Computed values

Task: estimate the DFT (PBE) result for orthorhombic Cs2PdHgI5Cl (No. 42).
Answer: avg. NN distance (I) 2.667 angstrom

Q: What does DFT (PBEsol) give for orthorhombic Rb2CdICl3 (No. 71)?
A: The avg. NN distance (I) is 2.874 angstrom.